Simulation summary

Q: What does HISS give for a regular silicon–oxygen bond near the interface of HfO2/SiO2 on Si0.75Ge0.25(001) strained to silicon (1.7 Å into the amorphous SiO2 from interface 1, the upper (001) face of Si0.75Ge0.25 against SiO2, total charge 0, reaction: among the atoms of Si-O + H2, a step that breaks Hf-H and H-H and forms O-H and Si-H) (remark: one path at one site in one model; a more direct path may be much lower; not checked against measurements)?
A: The E_TS relative to neutral site + H2(g) is 2.84 eV.

Task: estimate the HSE06 hybrid DFT result for a near-interface oxygen vacancy in the Al2O3/As-terminated In0.5Ga0.5As(001) stack (1.8 Å into the amorphous Al2O3 from interface 1, the upper As-terminated (001) face of In0.5Ga0.5As against Al2O3, total charge 0, reaction: the O vacancy + H2 → 2 H on its cations) (remark: one path at one site in one model; an end point may not be fully relaxed; not checked against measurements).
Answer: E_TS relative to neutral site + H2(g) 0.81 eV and energy of the reaction-path end point relative to the neutral site and H2 at infinite separation -0.97 eV